First-principles data

formula  system  method  remark  defect transition level (+3/+2) above EV of In0.5Ga0.5As [eV]  defect transition level (+3/+1) above EV of In0.5Ga0.5As [eV]  defect transition level (+2/+1) above EV of In0.5Ga0.5As [eV]  defect transition level (+1/-1) above EV of In0.5Ga0.5As [eV]  defect transition level (0/-1) above EV of In0.5Ga0.5As [eV]  defect transition level (-1/-2) above EV of In0.5Ga0.5As [eV]
V_Ga near the Al2O3/In0.5Ga0.5As(001) interface with As termination  2.4 Å deep in In0.5Ga0.5As at the lower interface 2, As-terminated In0.5Ga0.5As(001)/Al2O3, 4 As neighbours  r2SCAN  one site in one model; one charge is only metastable; the defect moves or rebonds away from this site; not converged with the cell's size; the same calculation in HSE06 missed its lab check  0.39  -0.32  -1.02  0.60  0.35  1.14